Simulation summary

When a shorted capacitor of wurtzite AlN (0001) between NiO2-ended LaNiO3(001) electrodes (8 cation planes thick, cubic perovskite LaNiO3 strained to fit the film, single domain, planes counted from the interface that the polarization points away from) is calculated with r2SCAN+rVV10 (remark: not checked against measurements; an electrode reconstructed; an interface reacted), the mean cation Bader charge in cation plane 1 is 2.43 e, the mean cation Bader charge in cation plane 2 is 2.40 e, the mean cation Bader charge in cation plane 3 is 2.40 e, the mean cation Bader charge in cation plane 4 is 2.40 e, the mean cation Bader charge in cation plane 5 is 2.40 e and the mean cation Bader charge in cation plane 6 is 2.40 e.
We ran RPBE on interstitial phosphorus (P_i) in Ir (#225) (remark: not checked against measurements) and found that its formation energy relative to that of P's most stable site is 1.76 eV.
When a Zn atom (bonded to 4 O; 3.56 Å from the defect) at an O vacancy holding one H (charge -1; as H on metal; the missing O was bonded to 3 In and 1 Zn; nearest metals Zn at 1.7 Å, In at 2.0 Å, In at 2.3 Å, In at 2.3 Å and Zn at 3.0 Å) in amorphous InGaZnO4 (a-InGaZnO4) is calculated with LAK on r2SCAN geometries (remark: such values missed their lab check; a learned potential made the glass; it may ionize in a larger cell; metals trap two of the electrons, and in HSE06 such forms are almost never as stable as charge +1), the quadrupole coupling C_Q of ⁶⁷Zn is -13.1 MHz.
We ran scalar-relativistic CCSD(T) on an isolated neutral He–Br atom pair (lowest electronic state found, relative to the separate atoms) (remark: not checked against measurements) and found that its interaction energy (1.3 Å apart) is 6.102 eV, its interaction energy (1.4 Å apart) is 4.363 eV, its interaction energy (1.5 Å apart) is 3.121 eV, its interaction energy (1.6 Å apart) is 2.229 eV, its interaction energy (1.8 Å apart) is 1.125 eV and its interaction energy (2 Å apart) is 0.553 eV.
When the reaction NH* → H* + N* on Ru(0001) is calculated with harmonic transition-state theory on r2SCAN+rVV10//rev-vdW-DF2 (remark: the same calculation in rev-vdW-DF2 missed its lab check on barriers), the log10 of the forward rate constant in s⁻¹ (200 °C) is 3.0, the log10 of the forward rate constant in s⁻¹ (300 °C) is 4.8, the log10 of the forward rate constant in s⁻¹ (400 °C) is 6.1 and the log10 of the backward rate constant in s⁻¹ (300 °C, per site at unit coverages) is 1.6.
When the gas-phase dissociative ionization e⁻ + AuMe(PH3) → AuMe⁺ + PH3 + 2 e⁻ is calculated with CCSD(T)//ωB97X-D3(BJ) (remark: not checked against measurements), the thermochemical threshold energy at 0 K is 10.89 eV.
We ran scalar-relativistic r2SCAN on an isolated neutral P–Ag atom pair (lowest electronic state found, the interaction energy over the bare nuclei's repulsion) (remark: not checked against measurements) and found that its screening function (2 Å apart) is -0.000243 and its screening function (2.2 Å apart) is -0.000395.
When the reaction [C6H4N3]* + MoCl5 → Cl* + [C6H4N3]MoCl4 at a full inhibitor layer of benzotriazole (bound by benzotriazole + OH* → C6H4N3* + H2O; 2.1 per nm²) on amorphous SiO2 surface bearing 4.1 OH groups per nm² (1.45 nm² cell, gas at 10 Pa) is calculated with transition-state theory on HSE06-D3(BJ)//r2SCAN+rVV10 (remark: not checked against measurements; from a constrained structure, not a true saddle; one patch of a glass that a learned potential made; the slab has a lower form; with estimated vibrations), the log10 of the net rate per site in s⁻¹, ignoring competing reactions (250 °C) is -11.4, the log10 of the net rate per site in s⁻¹, ignoring competing reactions (400 °C) is -9.1 and the log10 of the net rate per site in s⁻¹, ignoring competing reactions (550 °C) is -7.5.
We ran DFT-LDA on a 4-layer stack of MoS2 in AbA BcB AbA BcB stacking (sites lettered from the bottom, anions in capitals, doped by two symmetric gates, carriers at 300 K, atoms held fixed) (remark: not checked against measurements) and found that its share of the carriers on layer 1 from the bottom with 3×10¹³ holes per cm² is 0.14, its share of the carriers on layer 2 from the bottom with 3×10¹³ holes per cm² is 0.38, its share of the carriers on layer 3 from the bottom with 3×10¹³ holes per cm² is 0.33, its share of the carriers on layer 4 from the bottom with 3×10¹³ holes per cm² is 0.15, its share of the carriers on layer 1 from the bottom with 1×10¹³ holes per cm² is 0.12 and its share of the carriers on layer 2 from the bottom with 1×10¹³ holes per cm² is 0.42.
When hydrolytic Ge–Ge scission of GeH(SiH3)2-GeH3, a cluster model for SiGe, in water (3 further explicit waters, in pure water, direct path with no adduct) is calculated with LC-ωPBE-D3(BJ)/SMD//B3LYP-D4 (remark: this method missed its lab check; the change with temperature is unreliable; ωB97M-V's barriers for Ge and SiGe are far above those from measured etch rates), the log10 of the Eyring rate per bond in s⁻¹ (80 °C, in pure water) is -18.7 and the log10 of the Eyring rate per bond in s⁻¹ (160 °C, in pure water) is -14.2.
We ran r2SCAN+rVV10 on the band of the antisymmetric C-H stretch of CH2 bonded to C and Zn (one mode per cell) at the reacting site after the step O-H* + ZnEt2 → O-ZnEt* + C2H6 on hydroxylated m-HfO2(-111) surface (OH coverage: 2.3 nm⁻² terminal, 2.3 nm⁻² bridging) (1.3 nm² cell) (remark: the product may have lower forms) and found that its mean length of the stretching bonds is 1.095 Å and its Cartesian force constant between the bond's two atoms (along the bond) is 29.7 eV/Å².
We ran r2SCAN+rVV10 on the reaction B2H6(g) → BH3* + BH3(g) (dissociative adsorption; one BH3 stays on the Ge atom) at the two atoms of one dimer (bare Ge and bare Si) on otherwise H-covered Ge(001)-2×1 (2.56 nm² cell) (remark: not checked against measurements) and found that its adsorption energy before reaction (negative if bound) is -0.30 eV and its reaction energy (from the separated reactants to the separated products) is 0.23 eV.
When gaseous TeEtF⁺ (doublet, cation of: ethylfluorotellurium) is calculated with ωB97X-D3(BJ), the zero-point energy is 1.838 eV.
We ran r2SCAN+rVV10 on β-Si3N4(0001) with 6.0 NH2 and 6.0 NH per nm², in which Br has replaced 0.7 NH2 per nm² (1.50 nm² cell) and found that its mean Bader charge (added Br bonded to 1 Si) is -0.76 e and its mean Br-Si bond length (added Br bonded to 1 Si) is 2.294 Å.
We ran optB86b-vdW on a parallel bilayer of SnS2 on ZrS2 in AbC CaB stacking (sites lettered from the bottom, anions in capitals, strained to a common lattice) (remark: not checked against measurements) and found that its electrostatic potential step (vacuum above minus below) is 127.1 mV.
We ran harmonic transition-state theory on RPBE//rev-vdW-DF2 on MoCl5* → MoCl4* + Cl* on Mo(110) precovered with 5.3 H/nm² (1.12 nm² cell) (remark: it may split as it lands; may be too fast, as any rise to the separated fragments isn't counted; further bonds break past the saddle) and found that its log10 of the forward rate constant in s⁻¹ (200 °C) is 12.5, its log10 of the forward rate constant in s⁻¹ (300 °C) is 12.5 and its log10 of the forward rate constant in s⁻¹ (400 °C) is 12.5.